Simulation summary

## InAl2Bi3 (space group P3m1)
PBEsol results
lowest optical phonon at the zone centre (negative if imaginary): 24.96 cm⁻¹